Calculated properties

Calculations on hafnium niobium aluminum carbide (Hf4Nb2Al3C3) in C2/c, #15 with DFT (PBEsol) yield a DOS near E_F (about ±0.4 eV) of 0.348 states/eV per atom.

Calculations on BaMnPtO6 in P312 with DFT (PBEsol) yield an elastic constant C44 of 33.45 GPa, a highest spin moment of any atom of 1.697 Bohr magnetons, a Poisson's ratio (Voigt–Reuss–Hill average) of 0.336, a polycrystalline longitudinal sound velocity of 4.848 km/s, a polycrystalline transverse sound velocity of 2.410 km/s and a Θ_D (elastic) of 333.6 K.

With BLYP, we obtain for the (11-20) surface plane of lanthanum yttrium sulfide (LaYS2) in R-3m, #166 (7.9 Å slab) a DOS near E_F (about ±0.2 eV) of 0.675 states/eV per atom.

With r²SCAN+D3(BJ), we obtain for barium bismuth oxide (BaBi2O4) in C2/m, #12 a crystallographic density D_x of 7.751 g/cc, a mean nearest-neighbour (NN) spacing of 2.153 Å, an a-axis lattice constant of 19.61 Å, a unit-cell parameter b of 4.432 Å, a lattice constant c of 6.107 Å and a lattice parameter β (conventional cell) of 91.73 °.

Calculations on Rh3Ga2Al2 in R-3m with DFT (r2SCAN) yield a ΔE_f of -0.83 eV per atom.

Calculations on Ca3Ir4Sn4 intermetallic in I-42m, #121 with BEEF-vdW yield a DOS near E_F (about ±0.4 eV) of 0.474 states/eV per atom.

Calculations on NbPb2 intermetallic in Fddd, #70 with DFT (r2SCAN) yield a calculated band gap of 0.00 eV.

With DFT (PBEsol), we obtain for Cl(Se) (next to 1 Nb and 2 Ti) in a sheet of niobium titanium selenide (Nb2TiSe6) (1 in every 18 substituted) (remark: doubtful) an energy of substitution of -1.13 eV.